Simulation summary

low-density non-crystalline InGaZnO₄ (mass density 5.53 g/cm³), O atom (neighbours Ga at 1.87 Å (which has 5 O), In at 2.06 Å (5 O), In at 2.22 Å (5 O); 2.8 Å from the defect) at an O vacancy holding two H (charge 0; as two H on metals; the missing O was bonded to 1 In and 2 Ga; nearest metals Ga at 1.6 Å, In at 2.2 Å, Ga at 2.5 Å, Zn at 2.9 Å and Ga at 3.6 Å)
functional: HSE06 ΔSCF on r2SCAN geometries
remark: not checked against measurements; a learned potential made the glass
O 1s binding energy relative to the average for oxygen in the defect-free film: -0.44 eV